Computed values

When diffusion of the Co vacancy along the coincidence interface of B20 CoSi(001) with Ti(0001) (matched at 6:15 surface cells, rotated by 0°, Ti strained by 3.4% and -0.5%) is calculated with RPBE (remark: the same calculation in r2SCAN missed its lab check; an idealized interface; metastable, as the host can rebuild around the defect; not relaxed in its magnetic state; the interface was relaxed in a higher electronic state), the energy of the defect at the boundary minus that of the same defect in bulk CoSi is -0.33 eV.